fluorinated (110)-oriented rutile SnO2 with a surface fluorine concentration of 9.3 atoms nm⁻², top Sn atom (originally bonded to 5 O and 1 F) carrying 4 HCOO (the surface has 4 F fewer), 1.29 nm² surface cell by r2SCAN+rVV10 (remark: a state may be metastable; sensitive to the slab's thickness) → q_Bader(Sn) 2.55 e, Q_Bader(ligands, total) -2.46 e, outward atomic displacement of Sn 2.47 angstrom, shortest Sn–surface bond length 2.05 angstrom, no. of Sn-surface bonds left 1